Simulation summary

When the AbbA BcA stacking configuration of the parallel MgCl2-on-GaS bilayer (sites labeled bottom to top, uppercase for anions and lowercase for cations, strained to the same lattice parameter) is calculated with rev-vdW-DF2 (remark: not checked against measurements), the perpendicular distance between facing atomic planes of neighbouring layers is 3.148 Å, the potential step (top vacuum minus bottom vacuum) is 106.4 mV, the interlayer shear mode frequency in the rigid-layer approximation is 17.7 1/cm and the rigid-layer breathing mode frequency is 37.5 1/cm.
We ran r²SCAN+rVV10 on a bilayer of GaSe-type GaInS2 (S-Ga-In-S from the bottom) in AbbA CbbC stacking (anion positions in capital letters, lowest atomic plane first) and found that its perpendicular distance between facing atomic planes of neighbouring layers is 3.088 Å, its interlayer shear mode frequency in the rigid-layer approximation is 15.1 1/cm and its rigid-layer breathing mode frequency is 26.7 1/cm.